{"formula": "monoclinic Ca₄Rh₃", "sg": "#15", "case": "(11-1)-oriented surface", "xc": "r2SCAN", "work function [eV]": 2.69}
{"formula": "ZnCrP2O7", "sg": "P-1", "xc": "r²SCAN+U", "shear modulus [GPa]": 52, "Young's modulus [GPa]": 136}